Within r2SCAN meta-GGA, Y2RhCu (P21/m) is found to have an ε$_{2}$ at 3 eV excluding the intraband (Drude) term of 13 and an ε$_{2}$ at 5 eV excluding the intraband (Drude) term of 5.7. La2Ni4InP3 (P-4m2) was studied in r2SCAN meta-GGA, where its ε$_{2}$ at 0.5 eV excluding the intraband (Drude) term equals 58, its ε$_{2}$ at 0.75 eV excluding the intraband (Drude) term equals 29, its ε$_{2}$ at 1 eV excluding the intraband (Drude) term equals 18, its ε$_{2}$ at 1.25 eV excluding the intraband (Drude) term equals 17, its ε$_{2}$ at 1.5 eV excluding the intraband (Drude) term equals 16 and its ε$_{2}$ at 2 eV excluding the intraband (Drude) term equals 15.